When NaBaZrBiO6 (space group P4/nmm) (-1.5% uniaxial strain along [110], other dimensions held) is calculated with DFT-PBE, the strain energy per atom is 3.175 meV atom⁻¹ and the uniaxial stress (tension positive) is -4.307 GPa.

We ran DFT-PBEsol on TiMoN2 (space group P-3m1) (+1.5% (0001) biaxial strain, out-of-plane dimension fixed) and found that its mean magnitude of the group velocity on the Fermi surface is 3.326 10⁵ m/s, its strain energy per atom is 9.486 meV atom⁻¹ and its average in-plane stress (σxx + σyy)/2 (tensile > 0) is 10.60 GPa.